DFT results

C17H18O3S (P-1) by HSE06 → calculated least direct gap 4.51 eV, calculated band gap with spin-orbit coupling 4.51 eV
BiTeI (P3m1) by r²SCAN shifted to the HSE06 gap + spin-orbit coupling → calculated onset above band gap 0.02 eV, onset of direct absorption at 10 per μm 1.25 eV, direct absorption at 589 nm 29 per μm, efficiency of an ideal solar cell 0.5 μm thick by direct absorption 16.8 %